Calculated properties

At the DFT-LDA level, a Bi-on-Fe substitution (site 1 of 2) in alpha-iron(II) molybdate (1/4 substitution) shows a density of states N(E) averaged over approximately E$_{F}$ ± 0.4 eV of 0.413 states/eV per atom, a spin polarization ratio near the Fermi energy of -91.36 %, a total magnetization of the cell of 11 μ_B and a maximum site-projected spin moment of 3.537 μ_B.
At the DD-r2SCANH level, Cs$_{2}$KMoCl$_{6}$ (Fm$\bar{3}$m) shows a net magnetization of 0.30 μB/atom.
At the HSE level, a neutral Ga vacancy in IrPdCuGa (F$\bar{4}$3m) (32-atom supercell) shows a density of states N(E) averaged over approximately E$_{F}$ ± 0.4 eV of 0.396 states/eV per atom.
At the r²SCAN level, a Cd-on-Y substitution in 3R-YCuO$_{2}$ (1/7 substitution) shows a total magnetization of the cell of 1 μ_B and a maximum site-projected spin moment of 0.138 μ_B.
At the r2SCAN+D3(BJ) level, LaAgF$_{4}$ (P4/mmm) shows a formation energy from the elements of -3.33 eV atom⁻¹.
According to HISS, the (10-11) surface of CoCu (R-3m) (4.3 Å film) has a net magnetization of 0.97 μB/atom.
According to GGA-PBEsol, a neutral Ru-on-Ni antisite in RuNiGaAl (Pmmm) (32-atom cell) has a density of states N(E) averaged over approximately E$_{F}$ ± 0.4 eV of 0.267 states/eV per atom.
According to optB88-vdW, a Sb-on-Mo substitution in TiMoAlN (P6$_{3}$mc) (1/8 substitution) has a density of states N(E) averaged over approximately E$_{F}$ ± 0.4 eV of 0.638 states/eV per atom.
At the HSE12s level, the (110) face of Ta$_{2}$VW$_{3}$ (P4/mmm) (slab thickness = 4.5 Å) (remark: doubtful: it includes the strain energy of another functional's geometry) shows a surface energy per unit area of 3.30 J m-2.
According to r²SCAN, a thin (110)-oriented layer of Sr$_{3}$Pd$_{2}$Ge$_{4}$ (thickness: approx. 8 Å, indexing: ordered cell) has a density of states N(E) averaged over approximately E$_{F}$ ± 0.2 eV of 0.587 states/eV per atom.
According to rVV10, a two-dimensional (2D) nanosheet of NbW$_{4}$S$_{5}$Se$_{5}$ (Cm) (1 monolayer) has a cleaving energy of 0.48 J m-2.
According to r²SCAN, an In-on-Hg substitution in AgCuHgGeSe$_{4}$ (I$\bar{4}$) (1/4 substitution) has a substitution energy of -0.41 eV.
At the r²SCAN level, In$_{5}$Ga$_{2}$Sn$_{4}$ (C2/m) shows a length of lattice vector a of 20.59 Å, a length of lattice vector b of 3.216 Å and a unit cell dimension c of 8.813 Å.
At the HSE level, the (100) face of KCaAs (P4/nmm) (slab thickness = 5.1 Å) shows a surface energy per unit area of 0.41 J m-2.
According to TM, the (11$\bar{2}$0) face of AlB2-type BaGa$_{2}$ (P6/mmm) (slab thickness = 17.5 Å) (remark: doubtful: it includes the strain energy of another functional's geometry) has a surface energy per unit area of 0.97 J m-2.
According to r²SCAN, magnesium metagermanate (R3) has a length of lattice vector a of 13.08 Å and a unit cell dimension c of 13.76 Å.
According to rMS-RPBEl, a Nb-on-Ru substitution in LiAg$_{3}$Ru$_{2}$O$_{6}$ (C2/m) (1/6 substitution) has a density of states N(E) averaged over approximately E$_{F}$ ± 0.4 eV of 0.234 states/eV per atom, a spin polarization ratio near the Fermi energy of -79.46 %, a total magnetization of the cell of 9 μ_B and a maximum site-projected spin moment of 1.465 μ_B.
According to optB86b-vdW, a Sr-on-Mg substitution in magnesium tetraboride (Pnma) (1/8 substitution) (remark: doubtful: it includes the strain energy of another functional's geometry) has a substitution energy of 0.24 eV.
According to GGA-PBEsol, a neutral B self-interstitial in tungsten diboride (R$\bar{3}$m) (boron-rich, 36 atoms/cell) has a formation energy of 1.46 eV.
At the HSEsol level, a neutral K-on-In antisite in K$_{2}$NaInAs$_{2}$ (C2/c) (24-atom supercell) shows a theoretical largest gap near E$_{F}$ of 0.699 eV, a theoretical HOMO-LUMO gap of 0.000 eV and a maximum site-projected spin moment of 0.336 μ_B.
According to r²SCAN, a neutral Be vacancy (10-fold site) in Be$_{12}$W (I4/mmm) (52-atom supercell) has an average outward displacement of the defect's nearest neighbors of -0.029 Å and a largest displacement of a host atom of 0.058 Å.
According to HSE, the (100) face of BaEu$_{2}$NiO$_{5}$ (Immm) (slab thickness = 3.8 Å) has an IP of 3.76 eV.
At the DFT-LDA level, a neutral Se-on-Te antisite (next to 2 Mo and 1 W) in a sheet of WMo$_{2}$Se$_{3}$Te$_{3}$ (pure-element reservoirs, 27-atom supercell) (remark: doubtful: it includes the strain energy of another functional's geometry) shows a formation energy of -0.64 eV.
According to HSE, the (010) face of Y$_{3}$Ru$_{2}$Ge$_{4}$ (C2/m) (slab thickness = 4.3 Å) has a theoretical E$_{gap}$ of 0.00 eV.
According to HSE, Ba2NiB2O6 (C2/m) has a theoretical E$_{gap}$ of 4.83 eV.
According to rVV10, InSiTe$_{3}$ (C2/m) has a lowest q = 0 optical phonon frequency ν$_{opt}$ (minus sign if imaginary) of 31.24 cm^-1.
According to r²SCAN, Sc$_{3}$NiAu$_{2}$ (P4/mmm) has a length of lattice vector a of 3.281 Å and a unit cell dimension c of 10.09 Å.
According to GAM, Ca$_{3}$Ag$_{2}$Ge$_{4}$ (C2/m) (remark: doubtful: the result may owe much to the strain of another method's geometry) has a density of states N(E) averaged over approximately E$_{F}$ ± 0.4 eV of 0.394 states/eV per atom.
At the HSE level, a Pb-on-Ag substitution in Mg$_{8}$LaAg$_{4}$ (I4/mmm) (Pb doping level: 25%) shows a density of states N(E) averaged over approximately E$_{F}$ ± 0.4 eV of 0.361 states/eV per atom.
At the HSE level, a thin (10$\bar{1}$0)-oriented layer of CoAuSn$_{4}$ (approx. thickness: 8 Å, orientation: {211} (parent cubic basis)) shows a theoretical E$_{gap}$ of 0.00 eV.
According to r²SCAN, Ba4SbBiO (I4mm) has a length of lattice vector a of 5.268 Å, a unit cell dimension c of 18.86 Å, a crystal density of 5.686 g cm⁻³, a mean NN distance of 3.035 Å and a smallest interatomic separation of 2.657 Å.
At the HSE level, an Au-on-Sc substitution in discandium carbide (P$\bar{3}$m1) (1/18 substitution) shows a density of states N(E) averaged over approximately E$_{F}$ ± 0.4 eV of 0.441 states/eV per atom.